According to HSE, the (1 0 0) surface plane of CsCdInP2 [C2/m] (thickness t = 6.8 Å) has an average nearest-neighbor distance of 2.744 Å, a film thickness (nucleus to nucleus) of 4.606 Å and a minimum interatomic distance of 2.526 Å. According to HSE, the (0 1 0) surface plane of orthorhombic TlO4Cl [Pnma] (thickness t = 8.6 Å) has an average nearest-neighbor distance of 1.681 Å, a film thickness (nucleus to nucleus) of 8.173 Å and a minimum interatomic distance of 1.422 Å. According to r²SCAN, the (0 1 0) surface plane of Ba2HgAsSb [P2_1/m] (thickness t = 7.1 Å) has an average nearest-neighbor distance of 2.928 Å, a film thickness (nucleus to nucleus) of 5.298 Å and a minimum interatomic distance of 2.595 Å. According to r2SCAN+rVV10, a two-dimensional (2D) nanosheet of Tl5InS4 [C2/m] (1-layer slab) has an average nearest-neighbor distance of 2.775 Å, a thickness d from the bottommost to the topmost atom of 6.459 Å, a length of lattice vector a of 3.933 Å and a lattice parameter b of 8.274 Å. At the GGA-PBEsol level, the (1 1 0) surface plane of Co5Ga4Ge [P4/mmm] (thickness t = 8.0 Å) shows an average nearest-neighbor distance of 2.400 Å, a film thickness (nucleus to nucleus) of 6.507 Å and a minimum interatomic distance of 2.310 Å. At the r²SCAN level, the (100) surface of CaRuGa2 [Pnma] (3.7 Å film) shows an average nearest-neighbor distance of 2.551 Å, a film thickness (nucleus to nucleus) of 2.853 Å and a minimum interatomic distance of 2.390 Å. According to rVV10, a two-dimensional (2D) nanosheet of SbBO3 [P-1] (2 ML) has an average nearest-neighbor distance of 1.514 Å, a thickness d from the bottommost to the topmost atom of 10.10 Å and an average interlayer distance d of 6.203 Å. At the r²SCAN level, the (1 1 0) surface plane of TaNb2Mn3 [P4/mmm] (thickness t = 6.4 Å) shows an average nearest-neighbor distance of 2.618 Å, a film thickness (nucleus to nucleus) of 4.730 Å and a minimum interatomic distance of 2.589 Å. At the r²SCAN level, the (0 0 1) surface plane of Ru2Ni [Cmcm] (thickness t = 6.3 Å) shows an average nearest-neighbor distance of 2.531 Å, a film thickness (nucleus to nucleus) of 4.151 Å and a minimum interatomic distance of 2.530 Å. At the r²SCAN level, the (1 1 0) surface plane of Sc4ZrRh [C2/m] (thickness t = 9.4 Å) shows an average nearest-neighbor distance of 2.738 Å, a film thickness (nucleus to nucleus) of 8.626 Å and a minimum interatomic distance of 2.550 Å. According to r²SCAN, the (11-20) surface plane of ordered Hf0.5Ti0.5N [R-3m] (thickness t = 4.6 Å) has an average nearest-neighbor distance of 2.114 Å, a film thickness (nucleus to nucleus) of 3.047 Å and a minimum interatomic distance of 2.066 Å. At the GGA-PBEsol level, the (1 0 0) surface plane of SrAu2P [I-4m2] (thickness t = 6.5 Å) shows an average nearest-neighbor distance of 2.550 Å, a film thickness (nucleus to nucleus) of 4.629 Å and a minimum interatomic distance of 2.353 Å. According to HSE, the (0 1 0) surface plane of CaScCuSe3 [P2_1/m] (thickness t = 7.7 Å) has an average nearest-neighbor distance of 2.533 Å, a film thickness (nucleus to nucleus) of 7.375 Å and a minimum interatomic distance of 2.362 Å. According to HSE, the (0 0 1) surface plane of clinopyroxene MnGeO3 (thickness t = 10.3 Å) (remark: not the ground state) has an average nearest-neighbor distance of 1.801 Å, a film thickness (nucleus to nucleus) of 9.227 Å and a minimum interatomic distance of 1.701 Å. At the r²SCAN level, the (0001) surface plane of V3Se4 [P6_3/m] (thickness t = 5.0 Å) shows an average nearest-neighbor distance of 2.410 Å, a film thickness (nucleus to nucleus) of 3.900 Å and a minimum interatomic distance of 2.365 Å. At the r²SCAN level, the (10-11) surface plane of Ti4C [R-3m] (thickness t = 5.1 Å) shows an average nearest-neighbor distance of 2.307 Å, a film thickness (nucleus to nucleus) of 3.781 Å and a minimum interatomic distance of 2.054 Å. At the r2SCAN+D3(BJ) level, a sheet of HgVO3 [P-1] (2 layers) shows an average nearest-neighbor distance of 1.779 Å, a thickness d from the bottommost to the topmost atom of 8.595 Å and an average interlayer distance d of 4.025 Å. At the GGA-PBEsol level, the (11-20) surface plane of Mn4AlC2As [P-6m2] (thickness t = 7.3 Å) shows an average nearest-neighbor distance of 2.051 Å, a film thickness (nucleus to nucleus) of 6.675 Å and a minimum interatomic distance of 1.840 Å. At the r²SCAN level, the (0 0 1) surface plane of Sc5Co2 [C2/c] (thickness t = 9.5 Å) shows an average nearest-neighbor distance of 2.429 Å, a film thickness (nucleus to nucleus) of 8.240 Å and a minimum interatomic distance of 2.283 Å. At the GGA-PBEsol level, a (100)-oriented film of PdZrSb2 (around 8 Å in thickness, indices relative to the ordered structure's axes, outermost Sb exchanged for As) shows an average nearest-neighbor distance of 2.682 Å, a thickness d from the bottommost to the topmost atom of 6.304 Å and a minimum distance d_min from a substitution site to any atom in the rest of the slab of 2.491 Å. At the r²SCAN level, the (1 1 0) surface plane of LaYGa2 [P4/mmm] (thickness t = 5.1 Å) shows an average nearest-neighbor distance of 3.083 Å, a film thickness (nucleus to nucleus) of 3.306 Å and a minimum interatomic distance of 3.030 Å. According to r2SCAN+D3(BJ), a sheet of TaSnPt2Se8 [Pm] (1 layer) has an average nearest-neighbor distance of 2.537 Å, a thickness d from the bottommost to the topmost atom of 3.211 Å, a length of lattice vector a of 3.678 Å and a lattice parameter b of 12.93 Å. At the GGA-PBEsol level, the (11-20) surface plane of Co2NiAl3 [P3m1] (thickness t = 4.0 Å) shows an average nearest-neighbor distance of 2.356 Å, a film thickness (nucleus to nucleus) of 2.999 Å and a minimum interatomic distance of 2.187 Å. According to r²SCAN, the (10-10) surface plane of Ti6CuTe2 [P-62m] (thickness t = 18.3 Å) has an average nearest-neighbor distance of 2.640 Å, a film thickness (nucleus to nucleus) of 16.68 Å and a minimum interatomic distance of 2.438 Å.